Simulation summary

| crystal | symmetry | method | remark | result |
|---|---|---|---|---|
| N₂O₅Zr | Imm2 | r²SCAN+rVV10 | - | volume 13.6 Å³ per atom |
| S₄Sc₃ | Fd-3m | r2SCAN | the magnetic order is undecided | net moment 0.06 μB per atom |